crystal	space group	system	functional	root-mean-square displacement of Cu along one axis at 298 K by PBEsol [Å]
CsLa2CuTeS3	Cmcm	element: Cu	PBEsol, harmonic	0.139
CsAc$_{2}$CuSeS$_{3}$	Cmcm, No. 63	element: Cu	PBEsol, harmonic	0.164